At the r²SCAN+rVV10 level, a C atom (bonded to 3 H and N; one of 2 alike) of intact adsorbed 1,3-dimethylimidazol-2-ylidene on a-SiO₂ (4.1 OH/nm²) (surface coverage 0.69 nm⁻²) (remark: one small patch, and a learned potential made the glass; the surface is metastable, as it has a lower form; at best metastable, as a reacted form is lower) shows a d(C–H) of 1.09 Å, a d(C–N) of 1.46 Å and a perpendicular height above the outermost heavy atom of the adsorbate-free substrate of 0.3 Å.

According to r²SCAN+rVV10, a C atom (in C12H30HfN3; bonded to 2 H, N and C; one of 6 alike) of the adsorbed product of the step Si-H* + Hf(NEt2)4 → Si-Hf(NEt2)3* + HNEt2 on dimerized Si(100) (2×1) with a monolayer of H, one on each dimer atom (surface coverage 0.85 nm⁻²) (remark: the product may have lower forms) has a d(C–H) of 1.10 Å, a d(C–N) of 1.45 Å, a r(C-C) of 1.52 Å and a perpendicular height above the outermost heavy atom of the adsorbate-free substrate of 5.1 Å.

According to r²SCAN+rVV10, a C atom (in C6H6Mo; bonded to H, 2 C and Mo; one of 6 alike) of reacted Mo(C6H6)2 (split into C6H6Mo (on Mo and O) and C6H6 (with no bond to the surface)) on Mo(110) surface with a 1/2 ML (2×1) oxygen overlayer in threefold sites (surface coverage 0.89 nm⁻²) (remark: other products may be lower) has a d(C–H) of 1.08 Å, a shortest C-C bond distance of 1.41 Å, a maximum C–C bond length of 1.42 Å, a d(C–Mo) of 2.29 Å and a perpendicular height above the outermost heavy atom of the adsorbate-free substrate of 2.5 Å.

According to PBEsol at r²SCAN's lattice, the (C(O) + Hᵢ) complex in m-ZrO₂ (charge state +3, 3-fold coordinated O site, C1 symmetry) has a length of the defect's C-H bond of 1.105 Å.

According to r²SCAN+rVV10, a C atom (bonded to 3 H and C; one of 3 alike) of gaseous tert-butylhydrazine (tBuNHNH2) (free molecule) has a d(C–H) of 1.09 Å and a r(C-C) of 1.53 Å.

At the r²SCAN+rVV10 level, a C atom (in C2H5; bonded to 2 H and C, and to 3 Ru of the surface) of reacted GaEt3 (split into C2H5Ga (on Ru) and 2 × C2H5 (on Ru)) on adsorbate-free Ru (0001) facet (surface coverage 0.99 nm⁻²) (remark: other products may be lower) shows a d(C–H) of 1.15 Å, a r(C-C) of 1.54 Å, a shortest C–Ru bond length to the surface of 2.18 Å, a d_max(C–Ru) to the surface of 2.39 Å and a perpendicular height above the outermost heavy atom of the adsorbate-free substrate of 1.7 Å.

According to r²SCAN+rVV10, a C atom (in C4H4S; bonded to H and 2 C, and to Co of the surface; C-C 1.41 to 1.45 Å, C-surface Co 2.06 Å) of reacted thiophene (rearranged) on adsorbate-free Co (0001) facet (surface coverage 1.19 nm⁻²) (remark: other products may be lower) has a d(C–H) of 1.09 Å and a perpendicular height above the outermost heavy atom of the adsorbate-free substrate of 2.1 Å.

According to r²SCAN+rVV10, a C atom (bonded to 3 H and Si; one of 3 alike) of intact adsorbed SiMe3Cl on bare (10-10) face of AlN (surface coverage 1.08 nm⁻²) (remark: at best metastable, as a reacted form is lower) has a d(C–H) of 1.09 Å, a d(C–Si) of 1.85 Å and a perpendicular height above the outermost heavy atom of the adsorbate-free substrate of 3.2 Å.

At the r²SCAN+rVV10 level, a C atom (bonded to 3 H and C) of intact adsorbed EtSH on adsorbate-free W (110) facet (surface coverage 0.88 nm⁻²) (remark: at best metastable, as a reacted form is lower) shows a d(C–H) of 1.09 Å, a r(C-C) of 1.51 Å and a perpendicular height above the outermost heavy atom of the adsorbate-free substrate of 4.0 Å.

According to r²SCAN+rVV10, a C atom (bonded to 2 H and 2 C; one of 2 alike) of intact adsorbed BuSH on hydroxylated m-HfO₂(-111) with terminal and bridging OH coverages of 2.3 and 2.3 nm⁻² (surface coverage 0.76 nm⁻²) has a d(C–H) of 1.10 Å, a r(C-C) of 1.52 Å and a perpendicular height above the outermost heavy atom of the adsorbate-free substrate of 1.9 Å.

According to r²SCAN+rVV10, a C atom (in C2H6In; bonded to 3 H and In; one of 2 alike) of reacted InMe3 (split into C2H6In (on Ge) and CH3 (on Ge)) on pristine p(2×2)-reconstructed Ge(100) with buckled dimers (surface coverage 0.78 nm⁻²) (remark: other products may be lower) has a d(C–H) of 1.09 Å, a d(C–In) of 2.17 Å and a perpendicular height above the outermost heavy atom of the adsorbate-free substrate of 2.6 Å.

At the r²SCAN+rVV10 level, a C atom (bonded to 3 H and C; one of 3 alike) of gaseous tert-butylamine (tBuNH2) (free molecule) shows a d(C–H) of 1.09 Å and a r(C-C) of 1.53 Å.

According to r²SCAN+rVV10, a C atom (bonded to 3 H and C) of intact adsorbed Pt(MeCp)Me3 on clean (0001) face of Al₂O₃ in the alpha phase (surface coverage 0.73 nm⁻²) has a d(C–H) of 1.09 Å, a r(C-C) of 1.49 Å and a perpendicular height above the outermost heavy atom of the adsorbate-free substrate of 2.9 Å.

According to r²SCAN+rVV10, a C atom (bonded to H, 2 N and Y; one of 3 alike) of gaseous tris(N,N'-diisopropylformamidinato)yttrium (Y(iPr-fmd)3) (free molecule) has a d(C–H) of 1.11 Å, a d(C–N) of 1.32 Å and a d(C–Y) of 2.73 Å.

According to r²SCAN+rVV10, a C atom (bonded to 3 H and Al) of intact adsorbed AlMe2Cl on bare NiSi(010), in the setting Pnma, whose b is the shortest axis (coverage 0.89 per nm²) (remark: the thin slab distorts; the surface is metastable, as it has a lower form; at best metastable, as a reacted form is lower) has a d(C–H) of 1.09 Å, a d(C–Al) of 1.94 Å and a perpendicular height above the outermost heavy atom of the adsorbate-free substrate of 3.6 Å.

According to r²SCAN+rVV10, a C atom (in C2H5; bonded to 3 H and C) of reacted ZnEt2 (split into C2H5Zn (on Ir) and C2H5 (on Ir)) on adsorbate-free Ir (111) facet (surface coverage 0.98 nm⁻²) (remark: other products may be lower) has a d(C–H) of 1.10 Å, a r(C-C) of 1.51 Å and a perpendicular height above the outermost heavy atom of the adsorbate-free substrate of 2.9 Å.

According to r²SCAN+rVV10, a C atom (in C2H6Al; bonded to 3 H and Al) of reacted AlMe2Cl (split into C2H6Al (on Ru) and Cl (on Al and Ru)) on bare (110) face of RuAl (surface coverage 1.00 nm⁻²) (remark: other products may be lower) has a d(C–H) of 1.09 Å, a d(C–Al) of 1.95 Å and a perpendicular height above the outermost heavy atom of the adsorbate-free substrate of 3.8 Å.

According to r²SCAN+rVV10, a C atom (bonded to 2 H, O and C) of intact adsorbed EtOH on bare (110) face of NiAl (surface coverage 1.08 nm⁻²) has a d(C–H) of 1.09 Å, a d(C–O) of 1.46 Å, a r(C-C) of 1.51 Å and a perpendicular height above the outermost heavy atom of the adsorbate-free substrate of 3.2 Å.

At the r²SCAN+rVV10 level, a C atom (in C4H12N, which has no bond to the surface; bonded to 2 H and 2 C; one of 2 alike) of reacted BuNH2 (turned into C4H12N (with H from the slab, with no bond to the surface)) on (111) surface of TiN with a full oxygen overlayer where the next nitrogen layer would lie and hydrogen on every third oxygen atom (surface coverage 1.08 nm⁻²) (remark: an idealized termination; other products may be lower) shows a d(C–H) of 1.10 Å, a shortest C-C bond distance of 1.52 Å, a maximum C–C bond length of 1.53 Å and a perpendicular height above the outermost heavy atom of the adsorbate-free substrate of 3.0 Å.

According to r²SCAN+rVV10, a C atom (bonded to 3 H and S) of intact adsorbed MeSH on CoSi₂(111) (bare, Si-Co-Si termination) (surface coverage 0.91 nm⁻²) has a d(C–H) of 1.09 Å, a d(C–S) of 1.82 Å and a perpendicular height above the outermost heavy atom of the adsorbate-free substrate of 2.8 Å.

At the r²SCAN+rVV10 level, a C atom (bonded to H, 2 C and Zr; C-C 1.42 Å, C-Zr 2.52 Å; one of 4 alike) of gaseous methoxo(methyl)bis(methylcyclopentadienyl)zirconium (Zr(MeCp)2Me(OMe)) (free molecule) shows a d(C–H) of 1.08 Å.